Simulation summary

Q: What does r2SCAN+rVV10 give for the etch step (*Si)SiF3 + Cl(g) → *Si• + SiClF3(g) (Cl• breaking the last Si-Si back bond; once the site has reacted with 2 F2) on Si(110), with one F on each top Si atom (1.25 nm² cell) (remark: without the halogen atom's spin-orbit coupling)?
A: The zero-point contribution to the energy of the transition state above the separated reactants is -0.01 eV, the zero-point vibrational energy correction to the adsorption energy before reaction is 0 eV and the zero-point vibrational energy correction to the overall reaction energy, separated reactants to separated products is 0.00 eV.

Task: estimate the DFT-r2SCAN result for a Ga atom (bonded to 5 O; to 4 O without the defect; 3.27 Å from the defect) at interstitial H (charge -1; as a hydroxyl; nearest metals Ga at 2.4 Å, Ga at 2.7 Å, In at 2.8 Å, In at 3.0 Å and Ga at 3.1 Å) in In-Ga-Zn oxide (amorphous, 1:4:1 metal atomic ratio) (remark: not checked against measurements; a learned potential made the glass; metals trap two of the electrons, and in HSE06 such forms are almost never as stable as charge +1; without the cell's charged background, about 0.2 eV higher per unit of positive charge; with the core hole its sign may differ).
Answer: initial-state contribution to the Ga 1s binding energy shift from the average over Ga atoms in the defect-free film -0.08 eV and Ga 1s binding energy shift without final-state effects, relative to the same atom in the absence of the defect -0.33 eV

Q: What does LAK on r2SCAN geometries give for a Ga atom (bonded to 4 O; 2.50 Å from the defect) at an O vacancy with one H 2.7 Å away (charge -1; as H on metal; the missing O was bonded to 1 In, 1 Ga and 1 Zn; the metals nearest to the vacant site are Zn at 1.8 Å, In at 1.8 Å, In at 2.8 Å, In at 2.9 Å and Ga at 3.1 Å) in In-Ga-Zn oxide (amorphous, 4:2:3 metal atomic ratio) (remark: such values missed their lab check; a learned potential made the glass; metals trap two of the electrons, and in HSE06 such forms are almost never as stable as charge +1; the sign means little, as η is near 1)?
A: The gallium-71 quadrupolar coupling C_Q is 14.7 MHz.

Task: estimate the RPBE//rev-vdW-DF2 result for the reaction HCOOH* + Cl* → HCOO* + HCl* on Mo(321) precovered with 7.2 Cl per nm² (slab cell with a surface area of 1.11 nm²) (remark: the barrier may be too high, as the path starts above the reactants' lowest state; the layer rearranges into a higher form than its reference, and a lower one may exist; it binds differently on the clean surface).
Answer: change in apparent activation energy relative to the clean surface, both measured from the gas phase 2.39 eV

Task: estimate the rev-vdW-DF2 result for atomic Cl adsorbed on Al/Ir-terminated IrAl(110) precovered with 3.9 I per nm² (1.02 nm² cell).
Answer: total net Bader charge summed over the adsorbate atoms -0.65 e, ΔΦ_ads 0.28 eV and highest adsorbate normal-mode frequency (harmonic approximation) 232 1/cm

Q: What does r2SCAN+rVV10 give for La+Mo co-substituted HfO2 with the tetragonal P42/nmc structure (cation-site fractions: 12.5% La, 6.25% Mo) (no applied stress, one SQS realization with cell contents Hf26La4Mo2O64) (remark: this method missed its lab check; the tetragonal cell is distorted, and is tetragonal only on average)?
A: The average clamped static dielectric constant is 33.1, the smallest principal component of the clamped static dielectric tensor is 22.4, the intermediate principal static dielectric constant at constant strain is 33.3 and the highest principal component of the static clamped-strain permittivity is 43.7.

Task: estimate the LC-ωPBE-D3(BJ)/SMD//B3LYP-D4 result for aqueous-phase scission of the gallium–antimony bond in GaCl2(H2O)-SbH2 (a molecular model for GaSb) by the OH⁻ ion (extra explicit H2O: 3, etchant: 1 mol/L, reaction type: hydrolysis) (remark: this method missed its lab check; the metal has fewer neighbors than in many solids, so may react far more easily than its film; the metal may hold too few waters; ωB97M-V's barriers on metals are below measured ones).
Answer: Gibbs free energy barrier at 25 °C (largest rise from the reactants or any preceding minimum) 103.8 kJ/mol and lg(k/s⁻¹) per bond from Eyring theory at 25 °C and c(etchant) = 1 mol/L -5.4

Task: estimate the LAK on r2SCAN geometries result for an In atom (neighbours O at 2.07, 2.09 and 2.12 Å; nearest metal Ga at 3.09 Å; 2.63 Å from the defect) with the most spin in its sphere at an O vacancy holding one H (charge 0; as H on metal; the missing O was bonded to 1 In and 2 Ga; nearest metals Ga at 1.8 Å, Ga at 2.0 Å, In at 2.5 Å, In at 2.6 Å and Ga at 3.5 Å) in In-Ga-Zn oxide (amorphous, 2:3:1 metal atomic ratio) (remark: a learned potential made the glass; it may ionize in a larger cell; this form is never the stable one in HSE06).
Answer: atomic s spin population ρ_s in the PAW sphere 0.176 electrons, l = 1 projected spin population in the atom's PAW augmentation sphere 0.062 electrons and local d spin magnetization in the PAW sphere -0.001 electrons